Simulation summary

- CrRbP2Se2S5 (C2): r2SCAN+rVV10 field gradient Vzz (Rb) 2.89 ×10²¹ V/m², field gradient's asymmetry (Rb) 0.49, quadrupole coupling size (Rb) 9.32 MHz, highest NQR line (Rb) 4.84 MHz, field gradient Vzz (Cr) -0.165 ×10²¹ V/m², field gradient's asymmetry (Cr) 0.03
- CaCsH2F (P4/mmm): r²SCAN mean Bader basin volume (Cs) 35.1 Å³, mean Bader basin volume (Ca) 13.5 Å³, mean Bader basin volume (H) 14.9 Å³, mean Bader basin volume (F) 16.7 Å³
- Cu2Fe3NbP6O24 (P1): r2SCAN+U formation energy -2.2 eV per atom
- Rb2Ge2S5 (C2/c): r2SCAN+rVV10 bulk over shear modulus 2.18, longitudinal sound speed 2.97 km/s, transverse sound speed 1.58 km/s, mean sound speed 1.77 km/s, Debye temperature 173 K, minimum lattice thermal conductivity 0.37 W/(m K)
- ScAg2 (Cmcm): r²SCAN resistivity times mean free path along worst axis 21.3 ×10⁻¹⁶ Ω m²
- UCuNaS3 (Cmcm): r²SCAN sizes of spin moments (with spin-orbit coupling, U) 1.82 μB, net spin moment (with spin-orbit coupling) 1.89 μB per formula unit
- CuSrAs2 (I4/mmm): r²SCAN states at the Fermi level per eV per atom of its element (Sr 4d) 0.25, states at the Fermi level per eV per atom of its element (Cu 3d) 0.38, states at the Fermi level per eV per atom of its element (As 4s) 0.027, states at the Fermi level per eV per atom of its element (As 4p) 0.64
- Ir6SrSi4 (P-6m2): r²SCAN field gradient Vzz (Sr) -4.48 ×10²¹ V/m², field gradient's asymmetry (Sr) 0.00, quadrupole coupling size (Sr) 33.0 MHz, highest NQR line (Sr) 5.50 MHz
- HgNa2K2P2 (R-3m): r2SCAN+rVV10 distance to the next valence band 0.00 eV
- RhPtSrO6 (P312): r²SCAN field gradient Vzz (O) -7.29 ×10²¹ V/m², field gradient's asymmetry (O) 0.97, quadrupole coupling size (O) 4.51 MHz, highest NQR line (O) 1.20 MHz
- Zr2PtGa2 (C2/m): r²SCAN calculated band gap with spin-orbit coupling 0.00 eV
- Ni2Pt6Sn (C2/m): r²SCAN mean Bader charge (Ni) 0.44 e, mean Bader charge (Pt) -0.34 e, mean Bader charge (Sn) 1.16 e
- ReAmH9 (P63/mmc): r²SCAN electrons per atom (filled shells, H 1s) 1.0, band centre from the valence band top (filled shells, H 1s) -5.56 eV
- Bi2PtCa6 (P-62m): r2SCAN+rVV10 resistivity times mean free path along worst axis 114 ×10⁻¹⁶ Ω m², spin polarisation of current 8 %
- C6H10Cl4CuN8 (P21/c): r2SCAN+rVV10 electrons per atom (filled shells, Cu 3d) 9.3, band centre from the valence band top (filled shells, Cu 3d) -2.35 eV, electrons per atom (filled shells, C 2p) 2.6, band centre from the valence band top (filled shells, C 2p) -6.02 eV, electrons per atom (filled shells, N 2p) 2.9, band centre from the valence band top (filled shells, N 2p) -5.01 eV
- AlZn4Ba4 (P42/n): r²SCAN resistivity times mean free path along worst axis 34.4 ×10⁻¹⁶ Ω m²